DFT results

## electron-induced cleavage of a free Mo(C₄H₆)(CO)₂ molecule into neutral Mo(C₄H₆)(CO), the CO⁺ fragment ion and 2 outgoing electrons, ligand: butadiene
r2SCAN-D4//ωB97X-D3(BJ) results
remark: not checked against measurements
thermodynamic threshold (T = 0 K): 16.00 eV

## amorphous Ga-Zn oxide (Ga:Zn = 1:1), Ga atom (bonded to 4 O; 2.96 Å from the defect) at interstitial H (charge -1; as H on metal; nearest metals Ga at 1.6 Å, Ga at 2.2 Å, Ga at 3.0 Å, Zn at 3.1 Å and Zn at 3.3 Å)
r2SCAN meta-GGA results
remark: such values missed their lab check; a learned potential made the glass; usually not the lowest form at this charge
nuclear quadrupole coupling constant C_Q of ⁷¹Ga: 23.8 MHz
quadrupolar asymmetry: 0.51

## gaseous SiF2(NEt2), name: (diethylamido)difluorosilicon
ωB97M-V without VV10//ωB97X-D3(BJ) results
remark: not checked against measurements
α_iso (static, electronic): 13.1 Å^3

## uncovered (110) face of molybdenum, C atom (bonded to H, 2 C and Ru; one of 3 alike) of intact adsorbed (2,4-dimethylpentadienyl)(ethylcyclopentadienyl)ruthenium, coverage 0.89 per nm²
RPBE ΔSCF on r2SCAN+rVV10 geometries results
remark: its lab check passed, but had no case like this; partly dissociated, with a bond stretched by over 18%
C 1s binding energy (referenced to the Fermi level, calibrated to one measured line): 284.23 eV

## P on Ti's site in amorphous Ti42C17N41, mean over sites
r2SCAN meta-GGA results
remark: not checked against measurements; a learned potential made the glass
substitution energy with bulk P and bulk Ti as reference states: 3.87 eV

## amorphous In-Ga-Zn oxide (In:Ga:Zn = 2:1:1), In atom (bonded to 6 O; 2.72 Å from the defect) at interstitial H (charge -1; as a hydroxyl; nearest metals Ga at 2.5 Å, Ga at 2.6 Å, In at 2.7 Å, In at 2.7 Å and In at 2.8 Å)
HSE06 on r2SCAN geometries results
remark: such values missed their lab check, which had only other elements; a learned potential made the glass; metals trap two of the electrons, and in HSE06 such forms are almost never as stable as charge +1; includes a lasting rearrangement of the glass
quadrupole coupling constant C_Q of ¹¹⁵In: 161 MHz

## diamond cubic Si, Hᵢ–Au_Si center, net spin 2 μB at charge 0 and 1 μB at charge -1
HSE06 hybrid DFT results
remark: the spin is unsure; other motions may carry the capture; one vibration describes it poorly; such barriers missed their lab check, and real ones can be far lower
Marcus-theory energy barrier to hole capture, initial charge -1: 0.28 eV

## freestanding (011̄2)-oriented α-Al₂O₃ (corundum structure, R3̄c) film 8 cation layers thick, indexed on a 4.8 × 4.8 × 13.0 Å cell, with 1 NH3 taken up on each face per 24 Å² cell
one-shot HSE06 on r2SCAN+rVV10 orbitals and geometries results
remark: not checked against measurements; sensitive to the arrangement of H
Δ(E_vac − E_VBM) relative to the bare film (bulk VBM, mean of the two faces): -2.55 eV

## reaction YI(g) + e⁻ → Y⁺(g) + I⁻(g) + e⁻
PBE0-D3(BJ)//ωB97X-D3(BJ) results
remark: not checked against measurements; a ground state's spin is unsure
thermodynamic threshold (T = 0 K): 6.88 eV

## diamond (C), N_C–As_C center, charge 0, Cs symmetry, local vibrational mode: the only one found about its light atoms
HSE06 at r2SCAN's lattice results
remark: further local modes may be missing
harmonic vibrational frequency: 1499 cm⁻¹

## Pt(111), with a quarter layer of O in fcc hollows (2×2), reaction RuCp2 → Ru(C5H5)* + C5H5* (dissociative adsorption), 1.07 nm² cell
rev-vdW-DF2//r2SCAN+rVV10 results
remark: not checked against measurements; its electronic state is in doubt
adsorption energy before reaction (negative if bound): -0.71 eV
E(product) − E(separated reactants): -0.51 eV
energy of reaction from isolated reactants to product, at the best site identified: -1.53 eV

## m-ZrO₂, Tc_Zr defect, in its lowest form at each charge
HSE06 hybrid DFT results
remark: the supercell may bias an open shell's anisotropy; not checked against measurements
biaxial strain coefficient of the formation energy, (001) plane, tensile strain positive, charge state q = 0: 90 meV/%
formation energy change per unit tensile strain under [100] uniaxial stress, defect charge 0: 6 meV/%

## a-In₂O₃, O atom (bonded to 4 In; 3.26 Å from the defect) at an O vacancy holding one H (charge +1; as H on metal; the missing O was bonded to 4 In; nearest metals In at 1.9 Å, In at 2.2 Å, In at 2.3 Å, In at 2.5 Å and In at 3.7 Å)
r2SCAN meta-GGA results
remark: such values missed their lab check; a learned potential made the glass; the sign means little, as η is near 1
¹⁷O QCC (C_Q): -2.92 MHz
quadrupolar asymmetry: 0.93

## amorphous In-Ga-Zn oxide (In:Ga:Zn = 1:2:1), Ga atom (bonded to 5 O; to 4 O without the defect; 2.45 Å from the defect) at interstitial H (charge +1; as a hydroxyl; nearest metals Ga at 2.4 Å, Ga at 2.4 Å, Ga at 2.7 Å, Ga at 2.8 Å and Ga at 3.2 Å)
r2SCAN meta-GGA results
remark: such values missed their lab check; a learned potential made the glass; includes a lasting rearrangement of the glass
nuclear quadrupole coupling constant C_Q of ⁷¹Ga: -14.3 MHz
quadrupolar asymmetry: 0.18

## NiAl (Pm3̄m, #221), unsupported Ø 1.49 nm nanowire with [111] axial orientation, made, 74 atoms per repeat, as Al37Ni37, 300 K, current along the wire
PBEsol on rescaled r2SCAN geometries results
remark: not checked against measurements
ballistic conductance G_b: 20.6 G₀
ballistic conductance normalised to cross-sectional area: 0.913 ×10¹⁵ S/m²
ballistic conductance per unit area relative to bulk: 0.842
conductivity relative to bulk at the same constant relaxation time: 0.583

## bare Ir(111), ordered monolayer of the thiol C18H38S (R-SH → RS* + ½ H2, R = octadecyl)
optB88-vdW on rev-vdW-DF2 geometries results
remark: not checked against measurements; a thicker slab probably binds a little more strongly; a small difference, which magnifies errors
energy change per molecule added on taking the packing density from 3.93 to 4.49 per nm² (negative if energy is released): -3.2 eV
energy change per molecule added on taking the packing density from 4.49 to 5.24 per nm² (negative if energy is released): -2.0 eV

## H transfer from HCOOH* to Me-amd* to form HMe-amd* and HCOO* on Ru(0001), HMe-amd: N,N'-dimethylacetamidine, Me-amd: N,N'-dimethylacetamidinate
harmonic transition-state theory on r2SCAN+rVV10//rev-vdW-DF2 results
remark: the same calculation in rev-vdW-DF2 missed its lab check on barriers
log10(k_f/s⁻¹) at 200 °C, per site at unit coverages: 11.5
log10(k_f/s⁻¹) at 300 °C, per site at unit coverages: 11.4
log10(k_f/s⁻¹) at 400 °C, per site at unit coverages: 11.4
log10(k_rev/s⁻¹) at 300 °C, per site at unit coverages: 6.4

## OH-terminated α-cristobalite SiO₂(101) bearing 4.9 single Si–OH groups per square nanometer, O atom (in C9H17HfN2O3; bonded to C and O) of the adsorbed product of the step O-Hf(C5H5)(NMe2)2* + O3 → O-Hf(NMe2)2(C5H5O3)* (earlier: HfCp(NMe2)3 binds at O-H and loses NMe2 as HNMe2), coverage 0.61 per nm²
PBEsol ΔSCF on r2SCAN+rVV10 geometries results
remark: not checked against measurements; the product may have lower forms; less sure, as electrons probably drifted into a level that the hole pulls down
O 1s binding energy shift relative to O bonded to O in gas-phase O₃: -2.85 eV

## gas-phase reaction AlH2(NHtBu) → AlH + tBuNH2
ωB97M-V//PBE0-D3(BJ) results
remark: not checked against measurements
298 K reaction enthalpy: 207.4 kJ mol⁻¹
reaction Gibbs free energy at 298 K and 1 bar: 165 kJ mol⁻¹
reaction Gibbs free energy at 500 K and 1 bar: 136 kJ mol⁻¹
reaction Gibbs free energy at 700 K and 1 bar: 107 kJ mol⁻¹

## m-phase HfO₂ (P21/c), Sn dopant at 6.25% of cation sites, non-charge-compensated O vacancies at 3.12% of O sites, stress-free, one quasi-random Hf30Sn2O62 cell
DFT (PBEsol) results
remark: not checked against measurements
E − E_Pca2_1: -40.0 meV per formula unit

## first transition state in the aqueous cleavage of the Si-O bond of Si(CH3)2(OH)-OSi(OH)3 (a cluster model of a low-k organosilicate) by HF, 3 further explicit waters, etchant at 1 mol/L, associative path; at this point: Si-F forms
B3LYP-D4/C-PCM results
Si–O(leaving group) distance: 1.723 Å
magnitude of the imaginary vibrational frequency: 143 cm⁻¹
interatomic distance r(Si-F) for the developing bond: 2.233 Å
entering group–reaction centre–leaving group angle: 170 °

## gaseous Mn(CO)4, name: tetracarbonylmanganese
ωB97M-V//ωB97X-D3(BJ) results
Mn 3d AO contribution to the excess-electron MO (optimized anion): 42 %
C 2p AO contribution to the excess-electron MO (optimized anion): 30 %
O 2p AO contribution to the excess-electron MO (optimized anion): 14 %
C 2s AO contribution to the excess-electron MO (optimized anion): 5 %
portion of the geometry-optimised anion's extra-electron orbital falling outside the shells occupied in the free atoms: 5 %
√⟨r²⟩ of the excess-electron orbital at the anion's equilibrium structure: 1.8 Å

## surface step CCCHCHCHCHCHO* + O* → CCCHCHCHCHCO* + OH* on the (111) face of copper
harmonic transition-state theory on RPBE//rev-vdW-DF2 results
log10(k_f/s⁻¹) at 200 °C, per site at unit coverages: 1.9
log10(k_f/s⁻¹) at 300 °C, per site at unit coverages: 3.9
log10(k_f/s⁻¹) at 400 °C, per site at unit coverages: 5.4
log10(k_rev/s⁻¹) at 300 °C, per site at unit coverages: -2.5

## the gas-phase dissociation Rh(acac)3 → Rh(acac)2 + acac, acac: acetylacetonato
ωB97M-V//ωB97X-D3(BJ) results
remark: not checked against measurements
bond dissociation energy (BDE) at 0 K: 2.85 eV